Calculated properties

crystal  space group  system  functional  remark  result
cesium chloride CsCl2  No. 139  substitutional Sr impurity at the Cs site (Sr_Cs), 1 out of 10  DFT-LDA  -  net spin moment of the cell 1 μB; largest spin moment on one atom 0.454 μB
Mg2SeI2  -  sheet  WC  -  ionization energy 6.2 eV
zirconium iron osmium boride ZrFe2OsB2  No. 65  -  HSE  -  density of states within about 0.4 eV of the Fermi level 0.266 states/eV per atom; spin polarisation near the Fermi level 17.69 %; largest spin moment on one atom 2.523 μB
intermetallic Ti3RuZn2  -  (101)-oriented film, ~9 Å slab cut parallel to {310} of the cubic parent structure, with Nb occupying the outermost Ti sites  HSE  doubtful  work function 3.9 eV
intermetallic ScTaFe4  No. 216  neutral Sc vacancy (V_Sc), relative to the pure elements, supercell of 24 atoms  r²SCAN  -  defect formation energy 3.8 eV
ScHfAu4  P4/mmm  (110) surface, 9.9 Å film  mBEEF  doubtful: it includes the strain energy of another functional's geometry  surface energy 1.2 J/m2
strontium copper manganese selenide SrCuMnSe3  No. 11  neutral Se vacancy (V_Se) (next to 3 Mn), supercell size: 24 atoms  PBEsol+DMFT  -  largest lasting moment of a d shell in the paramagnet 4.380 μB; largest instantaneous moment of a d shell 4.436 μB
PbN2S2  No. 19  neutral S-on-Pb antisite defect (S_Pb), supercell size: 40 atoms  HSE  -  theoretical widest gap near the Fermi level 1.300 eV; theoretical gap between filled and empty levels 1.300 eV
zirconium copper aluminum germanide Zr3CuAl3Ge2  No. 189  neutral Ge vacancy (V_Ge), relative to the pure elements, supercell of 27 atoms  r²SCAN  -  defect formation energy 3.0 eV
CdHgS2  R-3m  (10-10) surface, 7.1 Å film  HSEsol  -  electron affinity 4.5 eV
intermetallic Ti6Ru7Al16  No. 225  neutral Al-on-Ti antisite defect (Al_Ti), relative to the pure elements, supercell of 29 atoms  HSE  doubtful: it includes the strain energy of another functional's geometry  defect formation energy -1.4 eV
(10-10)-oriented intermetallic La2CrAl3 surface  No. 194  d_slab = 4.9 Å  HSE  -  net moment 0.5 μB/atom
Zn3STe2  No. 21  substitutional Ag impurity at the Zn site (Ag_Zn) (next to 4 Te), 1 out of 12  HSE  doubtful: it includes the strain energy of another functional's geometry  substitution energy 1.4 eV
CaLaPd5As2  P4/mmm  neutral As-on-Pd antisite (12-fold site), 36-atom cell  r²SCAN  -  largest shift of a host atom 0.624 Å
intermetallic Ti2NbSn  No. 225  neutral Ti-on-Sn antisite defect (Ti_Sn), supercell size: 32 atoms  r²SCAN  -  mean outward shift of the defect site's first shell of neighbours -0.054 Å; largest shift of a host atom 0.054 Å
Ta2Au  Fmmm  Zr substituting for Ta, 8.33% Zr  HSE  -  density of states within about 0.4 eV of the Fermi level 0.564 states/eV per atom